First-principles data

* cubic Sr2FeMoO6 (strontium ferromolybdate) (space group Fm-3m, #225), at p = 2 GPa: vdW-DF-cx density of states within about 0.2 eV of the Fermi level 0.179 states/eV per atom, spin polarisation near the Fermi level -82.53 %, largest spin moment on one atom 3.706 μB